Simulation summary

A Ta-for-Hf substitution adjacent to H in an interstitial position (Ta<sub>Hf</sub>–H<sub>i</sub>) in ordered Hf<sub>0.5</sub>Zr<sub>0.5</sub>O<sub>2</sub> in Pc (N↑ − N↓ equivalent to 0 μB at q = -2 and 1 μB at q = -3) was studied in r²SCAN, where its mass-weighted lattice relaxation ΔQ between the -2 and -3 charge states equals 1.91 amu^½ Å and its max. atomic displacement, -2/-3 equals 0.12 Å.